First-principles data

Calculations on RbBiO2 (C2/c) with r²SCAN yield an electronic dielectric constant of 3.71, an ionic dielectric constant of 7.86, an optical index n of 1.93, an optical anisotropy Δn of 0.316, an optical reflectivity at photon energies below Eg of 0.100 and an electronic dipole polarizability of 9.69 Å³ per formula unit.
With HSE, we obtain for CaV2O4 (C222_1) an electronic dielectric constant of 4.93, an optical index n of 2.22, an optical anisotropy Δn of 0.161, an optical reflectivity at photon energies below Eg of 0.144 and an electronic dipole polarizability of 10.0 Å³ per formula unit.
Calculations on AgInAl4Te8 (C2) with HSE yield an electronic dielectric constant of 7.49, an optical index n of 2.74, an optical anisotropy Δn of 0.018, an optical reflectivity at photon energies below Eg of 0.216 and an electronic dipole polarizability of 72.9 Å³ per formula unit.
Calculations on Cs2AgSbCl6 double perovskite with r2SCAN and r2SCAN+rVV10 yield an electronic dielectric constant of 4.21, an ionic dielectric constant of 6.33, an optical index n of 2.05, an optical anisotropy Δn of 0.000, an optical reflectivity at photon energies below Eg of 0.119 and an electronic dipole polarizability of 36.9 Å³ per formula unit.
Calculations on CaInNbO5 (C2/c) with HSE yield an electronic dielectric constant of 3.83, an optical index n of 1.96, an optical anisotropy Δn of 0.072, an optical reflectivity at photon energies below Eg of 0.105 and an electronic dipole polarizability of 14.0 Å³ per formula unit.
Calculations on Mg5CdS6 (C2/m) with r²SCAN yield an electronic dielectric constant of 5.28, an ionic dielectric constant of 11.4, an optical index n of 2.30, an optical anisotropy Δn of 0.005, an optical reflectivity at photon energies below Eg of 0.155 and an electronic dipole polarizability of 30.5 Å³ per formula unit.
Calculations on Ca4Al6O12Te (I-43m) with r²SCAN yield an electronic dielectric constant of 2.88, an ionic dielectric constant of 5.60, an optical index n of 1.70, an optical anisotropy Δn of 0.000, an optical reflectivity at photon energies below Eg of 0.067 and an electronic dipole polarizability of 35.4 Å³ per formula unit.
With HSE, we obtain for SrPtO3 (Cmcm) an electronic dielectric constant of 5.78, an optical index n of 2.40, an optical anisotropy Δn of 0.493, an optical reflectivity at photon energies below Eg of 0.170 and an electronic dipole polarizability of 9.14 Å³ per formula unit.
Calculations on MoO(PO4) (Cc) with r2SCAN+U and HSE06 yield an electronic dielectric constant of 3.61, an ionic dielectric constant of 4.98, an optical index n of 1.90, an optical anisotropy Δn of 0.099, an optical reflectivity at photon energies below Eg of 0.096 and an electronic dipole polarizability of 9.63 Å³ per formula unit.
With r2SCAN and r2SCAN+rVV10, we obtain for K2P3 (Fddd) an electronic dielectric constant of 4.61, an ionic dielectric constant of 2.78, an optical index n of 2.15, an optical anisotropy Δn of 0.372, an optical reflectivity at photon energies below Eg of 0.133 and an electronic dipole polarizability of 18.3 Å³ per formula unit.
With r2SCAN and r2SCAN+rVV10, we obtain for GeSb4Te6S (P-3m1) an electronic dielectric constant of 35.0, an ionic dielectric constant of 304, an optical index n of 5.91, an optical anisotropy Δn of 1.665, an optical reflectivity at photon energies below Eg of 0.505 and an electronic dipole polarizability of 80.2 Å³ per formula unit.
Experiment gives AlF3 (R-3c) a refractive index of 1.35 (at 500 nm). Calculations on AlF3 (P4/mbm) with HSE yield an electronic dielectric constant of 1.81, an optical index n of 1.35, an optical anisotropy Δn of 0.002, an optical reflectivity at photon energies below Eg of 0.022 and an electronic dipole polarizability of 2.42 Å³ per formula unit.
Calculations on Bi3NbO7 (C222_1) with HSE yield an electronic dielectric constant of 5.89, an optical index n of 2.43, an optical anisotropy Δn of 0.056, an optical reflectivity at photon energies below Eg of 0.173 and an electronic dipole polarizability of 24.2 Å³ per formula unit.
Calculations on SrCa2O3 (P-3m1) with HSE yield an electronic dielectric constant of 3.37, an optical index n of 1.83, an optical anisotropy Δn of 0.001, an optical reflectivity at photon energies below Eg of 0.087 and an electronic dipole polarizability of 9.39 Å³ per formula unit.
Calculations on olivine-type LiCoAsO4 with HSE yield an electronic dielectric constant of 3.21, an optical index n of 1.79, an optical anisotropy Δn of 0.013, an optical reflectivity at photon energies below Eg of 0.081 and an electronic dipole polarizability of 7.75 Å³ per formula unit.
Calculations on CsY(SeO3)2 (Pa-3) with r²SCAN yield an electronic dielectric constant of 3.20, an ionic dielectric constant of 6.00, an optical index n of 1.79, an optical anisotropy Δn of 0.000, an optical reflectivity at photon energies below Eg of 0.080 and an electronic dipole polarizability of 17.5 Å³ per formula unit.
Calculations on Sr2SnO4 (Pbam) with HSE yield an electronic dielectric constant of 3.53, an optical index n of 1.88, an optical anisotropy Δn of 0.065, an optical reflectivity at photon energies below Eg of 0.093 and an electronic dipole polarizability of 11.3 Å³ per formula unit.
With HSE, we obtain for double perovskite Ca2MgIrO6 an electronic dielectric constant of 5.26, an optical index n of 2.29, an optical anisotropy Δn of 0.063, an optical reflectivity at photon energies below Eg of 0.154 and an electronic dipole polarizability of 16.1 Å³ per formula unit.
Calculations on K2Sn(NH2)6 (R-3) with HSE yield an electronic dielectric constant of 2.51, an optical index n of 1.58, an optical anisotropy Δn of 0.025, an optical reflectivity at photon energies below Eg of 0.051 and an electronic dipole polarizability of 18.5 Å³ per formula unit.
Calculations on Ba2Cu2AlF12 (P-1) with HSE yield an electronic dielectric constant of 4.07, an optical index n of 2.02, an optical anisotropy Δn of 1.093, an optical reflectivity at photon energies below Eg of 0.114 and an electronic dipole polarizability of 26.5 Å³ per formula unit.
With HSE, we obtain for AgZnAlF6 (P-31c) an electronic dielectric constant of 2.13, an optical index n of 1.46, an optical anisotropy Δn of 0.020, an optical reflectivity at photon energies below Eg of 0.035 and an electronic dipole polarizability of 7.71 Å³ per formula unit.
Calculations on Ba3Si2B6O16 (P-1) with r²SCAN yield an electronic dielectric constant of 2.90, an ionic dielectric constant of 5.31, an optical index n of 1.70, an optical anisotropy Δn of 0.038, an optical reflectivity at photon energies below Eg of 0.067 and an electronic dipole polarizability of 28.7 Å³ per formula unit.
Calculations on CsSCN (Pnma) with HSE yield an electronic dielectric constant of 2.75, an optical index n of 1.66, an optical anisotropy Δn of 0.152, an optical reflectivity at photon energies below Eg of 0.061 and an electronic dipole polarizability of 8.94 Å³ per formula unit.
With r²SCAN, we obtain for Ca7H12Cl2 (P-6) an electronic dielectric constant of 3.93, an ionic dielectric constant of 6.29, an optical index n of 1.98, an optical anisotropy Δn of 0.025, an optical reflectivity at photon energies below Eg of 0.108 and an electronic dipole polarizability of 32.3 Å³ per formula unit.
Calculations on TlTmSe2 (R-3m) with r2SCAN and r2SCAN+rVV10 yield an electronic dielectric constant of 7.44, an ionic dielectric constant of 13.6, an optical index n of 2.73, an optical anisotropy Δn of 0.155, an optical reflectivity at photon energies below Eg of 0.215 and an electronic dipole polarizability of 18.0 Å³ per formula unit.
With r²SCAN, we obtain for Y3BiO7 (Cmcm) an electronic dielectric constant of 4.47, an ionic dielectric constant of 17.0, an optical index n of 2.11, an optical anisotropy Δn of 0.046, an optical reflectivity at photon energies below Eg of 0.128 and an electronic dipole polarizability of 19.5 Å³ per formula unit.
With r2SCAN and r2SCAN+rVV10, we obtain for BiTeSe (C2/m) an electronic dielectric constant of 19.9, an ionic dielectric constant of 27.9, an optical index n of 4.46, an optical anisotropy Δn of 2.086, an optical reflectivity at photon energies below Eg of 0.401 and an electronic dipole polarizability of 20.3 Å³ per formula unit.
Calculations on Sr2Ca2Sb2S (I4/mmm) with HSE yield an electronic dielectric constant of 7.74, an optical index n of 2.78, an optical anisotropy Δn of 0.107, an optical reflectivity at photon energies below Eg of 0.222 and an electronic dipole polarizability of 37.7 Å³ per formula unit.
With HSE, we obtain for CaSeO3 (P2_1/c) an electronic dielectric constant of 3.13, an optical index n of 1.77, an optical anisotropy Δn of 0.122, an optical reflectivity at photon energies below Eg of 0.077 and an electronic dipole polarizability of 7.03 Å³ per formula unit.
Calculations on CsAuS (Cmcm) with r2SCAN and r2SCAN+rVV10 yield an electronic dielectric constant of 4.30, an ionic dielectric constant of 3.12, an optical index n of 2.07, an optical anisotropy Δn of 0.460, an optical reflectivity at photon energies below Eg of 0.122 and an electronic dipole polarizability of 12.1 Å³ per formula unit.
Calculations on Ca3Sb2 (P-3m1) with r2SCAN and r2SCAN+rVV10 yield an electronic dielectric constant of 7.85, an ionic dielectric constant of 6.72, an optical index n of 2.80, an optical anisotropy Δn of 0.109, an optical reflectivity at photon energies below Eg of 0.225 and an electronic dipole polarizability of 27.7 Å³ per formula unit.
Experimentally, HfTiO4 (orthorhombic, Pbcn) has a refractive index of 2.2 (film, at 550 nm, annealed, XPS Hf:Ti 0.38:0.62). With HSE, we obtain for HfTiO4 (I-4m2) an electronic dielectric constant of 4.48, an optical index n of 2.12, an optical anisotropy Δn of 0.091, an optical reflectivity at photon energies below Eg of 0.128 and an electronic dipole polarizability of 9.77 Å³ per formula unit.